Simulation summary

Q: What does SOGGA give for a neutral Au vacancy (12-fold site) in LaAu9Zn3 (space group P-1) (26-atom cell, from the pure elements) (remark: doubtful: it includes the strain energy of another functional's geometry)?
A: The formation energy is 1.15 eV.

Task: estimate the PBEsol result for a neutral cobalt vacancy (VCo) in TiCoAgAl (space group #99) (32-atom cell, from the pure elements) (remark: doubtful: the cells may be in different spin or electronic states, so their differences needn't come from the stated change).
Answer: formation energy 1.47 eV